First-principles data

V2YCaO6 in P21, #4 by HSE06 => calculated minimum direct energy gap 2.07 eV
Al2EuCl8 in P2/c, #13 by r2SCAN+rVV10 => 44 component of the elastic stiffness tensor in Voigt notation 9.6 GPa, 55 component of the elastic stiffness tensor in Voigt notation 5.3 GPa, 66 component of the elastic stiffness tensor in Voigt notation 2.5 GPa, 15 component of the elastic stiffness tensor in Voigt notation 1.6 GPa, 25 component of the elastic stiffness tensor in Voigt notation 0.9 GPa, 35 component of the elastic stiffness tensor in Voigt notation -2.0 GPa